First-principles data

Within DFT (LDA), Ti2B (R3m) (remark: doubtful: it includes the strain energy of another functional's geometry) is found to have a formation energy of -0.49 eV/atom.